Calculations on tetragonal ZrO$_{2}$ (P42/nmc) whose cation sites are 6.25% Y and 6.25% Sc and whose O sites are 3.12% vacant for charge compensation (unstressed, disorder represented by a single Zr$_{28}$Y$_{2}$Sc$_{2}$O$_{62}$ quasirandom cell) with HSE06 on r2SCAN+rVV10 geometries (remark: not checked against measurements; a more distorted form of the stress-free polar phase is lower) yield a HOMO offset relative to the polar orthorhombic Pca2_1 phase, with levels aligned at the anions of -0.15 eV and a conduction band edge relative to that of the polar Pca21 phase, with levels aligned at the anions of 0.33 eV.
Calculations on P21/c Hf$_{0.5}$Zr$_{0.5}$O$_{2}$ co-doped with 6.25% La and 3.12% Si on the cation sublattice, charge-compensated by vacancies on 1.56% of O sites (unstressed, disorder represented by a single Zr$_{15}$Hf$_{14}$La$_{2}$SiO$_{63}$ quasirandom cell) with HSE06 on r2SCAN+rVV10 geometries (remark: not checked against measurements) yield a HOMO offset relative to the polar orthorhombic Pca2_1 phase, with levels aligned at the anions of -0.07 eV and a conduction band edge relative to that of the polar Pca21 phase, with levels aligned at the anions of 0.02 eV.
With HSE06 on r2SCAN+rVV10 geometries, we obtain for vanadium-doped monoclinic HfO$_{2}$, S.G. P21/c, cation-site fractions 12.5% V and 3.12% compensating vacancies (unstressed, disorder represented by a single Hf$_{27}$V$_{4}$O$_{64}$ quasirandom cell) (remark: not checked against measurements) a HOMO offset relative to the polar orthorhombic Pca2_1 phase, with levels aligned at the anions of -0.01 eV and a conduction band edge relative to that of the polar Pca21 phase, with levels aligned at the anions of 0.03 eV.
With HSE06 on r2SCAN+rVV10 geometries, we obtain for tetragonal (P42/nmc) Hf0.5Zr0.5O2 with Sr on 3.12% of the cation sites and compensating vacancies on 1.56% of the O sites (stress-free, one quasi-random Zr16Hf15SrO63 cell) (remark: not checked against measurements; the tetragonal cell is distorted, and is tetragonal only on average) a HOMO offset relative to the polar orthorhombic Pca2_1 phase, with levels aligned at the anions of -0.02 eV and a conduction band edge relative to that of the polar Pca21 phase, with levels aligned at the anions of 0.46 eV.
With HSE06 on r2SCAN+rVV10 geometries, we obtain for t-phase HfO$_{2}$ (space group P42/nmc) with 9.38 cation% Ce (unstressed, disorder represented by a single Hf$_{29}$Ce$_{3}$O$_{64}$ quasirandom cell) (remark: not checked against measurements) a HOMO offset relative to the polar orthorhombic Pca2_1 phase, with levels aligned at the anions of -0.19 eV and a conduction band edge relative to that of the polar Pca21 phase, with levels aligned at the anions of -0.04 eV.
Calculations on O-deficient, Sc-doped monoclinic ZrO$_{2}$ (P21/c), 12.5% of cation sites holding Sc and 3.12% of O sites empty for charge neutrality (unstressed, disorder represented by a single Zr$_{28}$Sc$_{4}$O$_{62}$ quasirandom cell) with HSE06 on r2SCAN+rVV10 geometries (remark: not checked against measurements; the polar phase is strongly distorted) yield a HOMO offset relative to the polar orthorhombic Pca2_1 phase, with levels aligned at the anions of 0.03 eV and a conduction band edge relative to that of the polar Pca21 phase, with levels aligned at the anions of -0.23 eV.
Calculations on HfO$_{2}$ in the tetragonal P42/nmc structure with Al replacing 12.5% of the cations and F replacing 6.25% of the anions (unstressed, disorder represented by a single Hf$_{28}$Al$_{4}$O$_{60}$F$_{4}$ quasirandom cell) with HSE06 on r2SCAN+rVV10 geometries (remark: not checked against measurements; a more distorted form of the stress-free polar phase is lower; the tetragonal cell is distorted, and is tetragonal only on average) yield a HOMO offset relative to the polar orthorhombic Pca2_1 phase, with levels aligned at the anions of -0.06 eV and a conduction band edge relative to that of the polar Pca21 phase, with levels aligned at the anions of -0.08 eV.
Calculations on antipolar orthorhombic Pbca HfO$_{2}$ with a titanium cation fraction of 3.12% (unstressed, disorder represented by a single Hf$_{31}$TiO$_{64}$ quasirandom cell) with HSE06 on r2SCAN+rVV10 geometries (remark: not checked against measurements) yield a HOMO offset relative to the polar orthorhombic Pca2_1 phase, with levels aligned at the anions of -0.12 eV and a conduction band edge relative to that of the polar Pca21 phase, with levels aligned at the anions of -0.05 eV.
Calculations on lanthanum-doped tetragonal HfO$_{2}$ (space group P42/nmc) with La on 6.25% of its cation sites and compensating vacancies on 1.56% of its O sites (unstressed, disorder represented by a single Hf$_{30}$La$_{2}$O$_{63}$ quasirandom cell) with HSE06 on r2SCAN+rVV10 geometries (remark: not checked against measurements; the tetragonal cell is distorted, and is tetragonal only on average) yield a HOMO offset relative to the polar orthorhombic Pca2_1 phase, with levels aligned at the anions of -0.04 eV and a conduction band edge relative to that of the polar Pca21 phase, with levels aligned at the anions of 0.75 eV.
Calculations on m-phase HfO$_{2}$ (space group P21/c) with 12.5% Ce on the cation sublattice in a clustered, adjacent-site configuration (fully relaxed Hf$_{28}$Ce$_{4}$O$_{64}$ supercell) with HSE06 on r2SCAN+rVV10 geometries (remark: not checked against measurements) yield a HOMO offset relative to the polar orthorhombic Pca2_1 phase, with levels aligned at the anions of 0.00 eV and a conduction band edge relative to that of the polar Pca21 phase, with levels aligned at the anions of 0.05 eV.
Calculations on Pbca ZrO$_{2}$ doped with 3.12% Ge on the cation sublattice plus 1.56% uncompensated vacancies on the O sublattice (unstressed, disorder represented by a single Zr$_{31}$GeO$_{63}$ quasirandom cell) with HSE06 on r2SCAN+rVV10 geometries (remark: not checked against measurements) yield a HOMO offset relative to the polar orthorhombic Pca2_1 phase, with levels aligned at the anions of -0.01 eV and a conduction band edge relative to that of the polar Pca21 phase, with levels aligned at the anions of 0.00 eV.
Calculations on antipolar orthorhombic (Pbca) ZrO2 with Ca on 9.38% of the cation sites and compensating vacancies on 4.69% of the O sites (stress-free, one quasi-random Zr29Ca3O61 cell) with HSE06 on r2SCAN+rVV10 geometries (remark: not checked against measurements; the polar phase is strongly distorted) yield a HOMO offset relative to the polar orthorhombic Pca2_1 phase, with levels aligned at the anions of -0.13 eV and a conduction band edge relative to that of the polar Pca21 phase, with levels aligned at the anions of 0.14 eV.